At the r2SCAN level, a rhenium-for-aluminum substitution (Re$_{\mathrm{Al}}$) in magnesium aluminate spinel shows a Q$_{Bader}$(Re), q = +4 of 3.12 e, a Q$_{Bader}$(Re), q = +3 of 2.88 e, a Q$_{Bader}$(Re), q = +2 of 2.57 e, a Q$_{Bader}$(Re), q = +1 of 2.20 e, a Q$_{Bader}$(Re), q = 0 of 1.68 e and a Q$_{Bader}$(Re), q = -1 of 1.12 e.
According to r2SCAN, Re on B's site in Al7BN8 [Cm] (an ordered alloy) has a Q$_{Bader}$(Re), q = +4 of 2.42 e, a Q$_{Bader}$(Re), q = +3 of 2.21 e, a Q$_{Bader}$(Re), q = +2 of 2.00 e, a Q$_{Bader}$(Re), q = +1 of 1.67 e, a Q$_{Bader}$(Re), q = 0 of 1.27 e and a Q$_{Bader}$(Re), q = -2 of 0.37 e.